Calculated properties

1. Ge3Si3N8 (C2), B-for-Si substitution (site 2 of 2), substituted fraction x = 1/6: DFT-LDA (remark: doubtful: the moment doesn't fit the electron count, so bands are partly filled on this k-mesh) total spin moment m_s of the cell 0.850 μB, largest atomic spin magnetic moment 0.092 μB
2. MgZn2O3 (Cmc21), (100) facet, d_slab = 9.7 Å: GGA-PBEsol CBM depth below vacuum 4.5 eV